First-principles data

| Crystal | Space group | System | Method | Result | experiment |
|---|---|---|---|---|---|
| Sr7LaBi16O48 | P-31m, no. 162 | - | HSE06 | theoretical density 7.05 g/cm^3 | - |
| Cu16Hg7Ge9S32 | Cm, no. 8 | spin-paired calculation | r²SCANh | theoretical density 5.35 g/cm^3 | - |
| holmium bismuthide (HoBi) | Fm-3m, no. 225 | - | r2SCAN | theoretical density 10.05 g/cm^3; energy above the convex hull of competing phases -281 meV atom⁻¹; electronic DOS g(E_F) 0.11 per eV per atom | - |
| GaSiTe | R-3m, no. 166 | - | r²SCAN+D4 | theoretical density 4.67 g/cm^3; energy above the convex hull of competing phases 26 meV atom⁻¹ | - |
| UPt8 | I4/mmm, no. 139 | - | r²SCAN+rVV10 | theoretical density 20.66 g/cm^3; energy above the convex hull of competing phases -28 meV atom⁻¹; cohesive energy (E_coh) 6.54 eV per atom; electronic DOS g(E_F) 0.72 per eV per atom | - |
| GdCoGa2 | Cmcm, no. 63 | - | r2SCAN | theoretical density 8.49 g/cm^3; energy above the convex hull of competing phases 87 meV atom⁻¹; cohesive energy (E_coh) 4.08 eV per atom; electronic DOS g(E_F) 0.66 per eV per atom | - |
| chalcopyrite magnesium germanium phosphide | - | - | r2SCAN | theoretical density 2.99 g/cm^3; energy above the convex hull of competing phases 4 meV atom⁻¹; cohesive energy (E_coh) 3.49 eV per atom | MgGeP2 (sphalerite, F-43m): density = 2.92 g/cm³ (298 K, X-ray) |
| Cu15Mg8Ge8TaTe32 | I-4, no. 82 | - | r²SCAN+rVV10 | theoretical density 5.47 g/cm^3; energy above the convex hull of competing phases 88 meV atom⁻¹; cohesive energy (E_coh) 3.36 eV per atom; electronic DOS g(E_F) 0.18 per eV per atom | - |
| HgBiAs | R3m | no spin | r²SCAN+rVV10 | theoretical density 9.11 g/cm^3; cohesive energy (E_coh) 2.04 eV per atom; electronic DOS g(E_F) 0.17 per eV per atom | - |
| CaGeN | R-3m | - | r2SCAN | theoretical density 3.87 g/cm^3; energy above the convex hull of competing phases 84 meV atom⁻¹; cohesive energy (E_coh) 4.31 eV per atom | - |
| InZr4S8 | R-3m, no. 166 | - | r2SCAN | theoretical density 3.53 g/cm^3; energy above the convex hull of competing phases 3 meV atom⁻¹; cohesive energy (E_coh) 5.41 eV per atom; electronic DOS g(E_F) 0.36 per eV per atom | - |
| TlSbO2 | C2/c, no. 15 | - | rev-vdW-DF2 | theoretical density 7.12 g/cm^3; energy above the convex hull of competing phases 8 meV atom⁻¹ | - |
| Sr24Sb8Po(BO2)(BO3)7 | Amm2 | - | r2SCAN | theoretical density 4.39 g/cm^3; energy above the convex hull of competing phases 82 meV atom⁻¹; cohesive energy (E_coh) 5.27 eV per atom | - |
| Sc4Rh3Cu | P4/mmm, no. 123 | - | r2SCAN | theoretical density 6.87 g/cm^3; energy above the convex hull of competing phases 5 meV atom⁻¹; cohesive energy (E_coh) 5.41 eV per atom; electronic DOS g(E_F) 0.39 per eV per atom | - |
| Ti4SiN3 | P63/mmc, no. 194 | - | r²SCAN+rVV10 | theoretical density 5.01 g/cm^3; energy above the convex hull of competing phases 32 meV atom⁻¹; cohesive energy (E_coh) 6.55 eV per atom; electronic DOS g(E_F) 0.44 per eV per atom | - |
| Rh2ZnB | Cmcm | - | r2SCAN | theoretical density 9.90 g/cm^3; energy above the convex hull of competing phases -18 meV atom⁻¹; cohesive energy (E_coh) 5.12 eV per atom; electronic DOS g(E_F) 0.34 per eV per atom | - |